Calculated properties

| crystal | space group | method | mixing enthalpy with respect to R3m LiAlO2 and R3m LiGaO2 [meV per atom] |
|---|---|---|---|
| GaAl2Li3O6 | Cm, #8 | RPA@r²SCAN | -0.610 |